compound  case  method  remark  result
bare, unpassivated (100) MgO  surface Mg atom (bonded to 5 O, and to O of the adsorbate; 0.1 Å above the adsorbate-free surface's top heavy atom; one of 2 alike) beside intact adsorbed acetylacetone (enol), at a coverage of 0.71/nm²  r2SCAN ΔSCF on r2SCAN+rVV10 geometries  at best metastable, as a reacted form is lower  ΔBE(Mg 2p3/2) vs. the substrate peak 0.57 eV; initial-state contribution to the Mg 2p3/2 core-level shift relative to the substrate peak 0.38 eV; final-state contribution to the Mg 2p3/2 core-level shift relative to the substrate peak 0.19 eV
NH2/NH-terminated β-Si3N4(0001) with 6.0 NH2 nm⁻² and 6.0 NH nm⁻²  Mg atom (in C5H5Mg; bonded to 2 C, and to 3 N of the surface) of the adsorbed product of the step N-H* + MgCp2 → N-Mg(C5H5)* + CpH, at a coverage of 0.67/nm²  r2SCAN ΔSCF on r2SCAN+rVV10 geometries  not checked against measurements; the product may have lower forms  core-level Mg 2p3/2 binding-energy shift (relative to Mg bonded to 10 C in gaseous MgCp2) -2.65 eV; initial-state part of the Mg 2p3/2 shift (relative to Mg bonded to 10 C in gaseous MgCp2) -1.49 eV; final-state (screening) part of the Mg 2p3/2 shift (relative to Mg bonded to 10 C in gaseous MgCp2) -1.16 eV
clean Ru(0001)  Mg atom (bonded to 2 C, and to 4 Ru of the surface) of intact adsorbed MgCp2, at a coverage of 0.99/nm²  PBEsol ΔSCF on r2SCAN+rVV10 geometries  not checked against measurements; partly dissociated, with a bond stretched by over 18%  core-level Mg 2p3/2 binding-energy shift (relative to Mg bonded to 10 C in gaseous MgCp2, after adding the adsorbate-free surface's work function) -1.69 eV
bare, unpassivated (110) NiAl  Mg atom (bonded to 5 C, and to 2 Ni and Al of the surface) of intact adsorbed MgCp2, at a coverage of 1.08/nm²  PBEsol ΔSCF on r2SCAN+rVV10 geometries  not checked against measurements; partly dissociated, with a bond stretched by over 18%  core-level Mg 2p3/2 binding-energy shift (relative to Mg bonded to 10 C in gaseous MgCp2, after adding the adsorbate-free surface's work function) -1.43 eV